| Crystal | Space group | Case | Theory | Remark | Result |
|---|---|---|---|---|---|
| freestanding (001)-oriented monoclinic HfO₂ (P21/c) thin film with a thickness of 6 cation layers | - | surface loading of 2 HCl for every 26 Å² of each face | r²SCAN on r²SCAN+rVV10 geometries | not checked against measurements | γ_surf (mean of both faces, relative to the crystal and free HCl at 0 K) -0.07 J/m²; energy with respect to the bulk monoclinic (P21/c) phase and isolated HCl at 0 K -18.0 meV per cation; [E(slab + n HCl) − E(bare slab) − n E(HCl)]/n -1.508 eV |
| InGaZnO4 | P2/m | S on O's site, with its cations ordered, on the O site with 3 In + 1 Zn neighbours at a mean 2.12 Å, net spin 0 μB at charge +4 and 1 μB at charge +3 | DFT-r2SCAN | it has rearranged away from the named sites; one charge is never the lowest (negative U); an unsure charge correction | configuration-coordinate difference ΔQ between the q = +4 and q = +3 equilibrium geometries 7.75 amu^½ Å; maximum atomic displacement between charge states +4 and +3 0.67 Å |
| O interstitial in amorphous Ga₂O₃ | - | site that at defect charge 0 hosts a peroxo group, with two O–Ga bonds of 1.88 and 2.15 Å from one O and two of 1.98 and 2.08 Å from the other | DFT-r2SCAN | a learned potential made the glass; not checked against measurements, and a related check on crystals missed; a single hole may be bound too weakly; one site in one model | correlation energy U -0.05 eV |
| Fe dopant on the Ti sublattice at the (100)-plane 180° domain wall in tetragonal PbTiO₃ | - | coherently strained on SrTiO₃, defect in the -1 charge state at (0.5, 0.5, 0.5) of the non-polar reference cell, areal defect density on the wall 1/65 Å⁻² | HSE06 on r²SCAN+rVV10 geometries | not checked against measurements; uncorrected for its images' field, which can attract the wall | trapping energy of the defect at the domain wall, positive if attractive 0.077 eV; absolute domain-to-domain energy difference of the defect 0.001 eV |